{"formula": "tetragonal Fe2UGe2", "sg": "I4/mmm", "xc": "PET-OMat-S (machine-learned potential)", "formation energy from the elements [eV atom⁻¹]": -0.24}
{"formula": "triclinic ordered AuTe0.25Se0.25S1.5", "sg": "P1", "case": "lattice fixed to that of Ag4TeSeS6", "xc": "r²SCAN", "photon energy at which the absorption coefficient reaches 10 μm⁻¹ [eV]": 1.628, "optical reflectivity at a wavelength of 589 nm [%]": 35.24, "refractive index at a wavelength of 589 nm": 3.555, "optical constant k at λ = 589 nm": 1.100, "refractive index at a wavelength of 193 nm": 1.705, "optical constant k at λ = 193 nm": 1.730}